Simulation summary

Compound; Symmetry; Functional; Result
Ga₄BiAs₃; P-43m, #215; GW (G0W0@HSE06); "calculated least direct gap 0.40 eV; quasiparticle weight at valence top 0.75; quasiparticle weight at conduction bottom 0.76"
K₂PoTeO₆; Fm-3m, #225; r²SCAN; "calculated least direct gap 2.27 eV; calculated band gap with spin-orbit coupling 1.27 eV"
Tl₂HgMnCl₆; C2/m, #12; HSE06; "calculated least direct gap 2.37 eV; calculated band gap with spin-orbit coupling 2.36 eV"
cesium oxalate (Cs₂C₂O₄); P2₁/c, #14; HSE06; "calculated least direct gap 5.94 eV; calculated band gap with spin-orbit coupling 5.91 eV"